Calculated properties

Calculations on SrNiPdGe2 (space group I-4m2) with DFT-r2SCAN yield a strontium 4d density of states at the Fermi energy per eV per strontium atom of 0.45, a nickel 3d density of states at the Fermi energy per eV per nickel atom of 0.86, a palladium 4d density of states at the Fermi energy per eV per palladium atom of 0.35, a germanium 4s density of states at the Fermi energy per eV per germanium atom of 0.048 and a germanium 4p density of states at the Fermi energy per eV per germanium atom of 0.49.